Computed values

[r2SCAN] amorphous Sb₃₉Se₄₉Te₁₂ (remark: a learned potential made the glass): static dielectric constant = 33.2
[r2SCAN] amorphous 35.5Al₂O₃-58.2SiO₂-6.4La₂O₃ (mol%) (remark: a learned potential made the glass): formation energy = -3.089 eV/atom
[r2SCAN] Mo₆₀Y₂₄Ti₁₆ glass (remark: a learned potential made the glass): density = 7.289 g/cm³, mean coordination = 12.5, mean bond length = 3.043 Å, formation energy = 0.271 eV/atom
[r2SCAN] amorphous 65Al₂O₃-35Ta₂O₅ (mol%) (remark: a learned potential made the glass): static dielectric constant = 10.4
[r2SCAN+D3] amorphous As₄₈Si₁₁.₅Se₄₀.₅ (remark: a learned potential made the glass): formation energy = -0.0689 eV/atom
[r2SCAN with HSE06's shift] amorphous 70.9In₂O₃-29.1ZnO (mol%) (remark: a learned potential made the glass): refractive index at 633 nm = 2.171
[r2SCAN+rVV10] amorphous 70ZnO-30HfO₂ (mol%) (remark: a learned potential made the glass): density = 7.054 g/cm³, Young's modulus = 105 GPa, mean coordination of the cations = 4.81, mean bond length = 2.031 Å, formation energy = -2.37 eV/atom
[r2SCAN] amorphous Al₀.₆₅Si₀.₃₅O₀.₈₅₅N₀.₅₄₇ (remark: a learned potential made the glass): static dielectric constant = 8.20
[r2SCAN+rVV10] amorphous Zr57La35Hf8 oxide (remark: a learned potential made the glass): density = 6.039 g/cm³, Young's modulus = 112 GPa, mean coordination of the cations = 6.63, mean bond length = 2.266 Å, formation energy = -3.72 eV/atom
[r2SCAN+rVV10] amorphous 70.9In₂O₃-29.1SiO₂ (mol%) (remark: a learned potential made the glass): density = 6.186 g/cm³, Young's modulus = 99.1 GPa, mean coordination of the cations = 5.35, mean bond length = 2.095 Å, formation energy = -2.00 eV/atom
[r2SCAN+rVV10] amorphous Si₂₀C₆₃H₁₇ (2.413 g/cm3) (remark: a learned potential made the glass): Young's modulus = 210 GPa, mean coordination = 3.55, mean bond length = 1.714 Å, formation energy = 0.369 eV/atom, pressure = 3.7 GPa
[r2SCAN+rVV10] amorphous Si₆₇N₂₃O₁₀ (2.192 g/cm3) (remark: a learned potential made the glass): Young's modulus = 108 GPa, mean coordination = 3.51, mean bond length = 2.058 Å, formation energy = -0.629 eV/atom, pressure = -3.5 GPa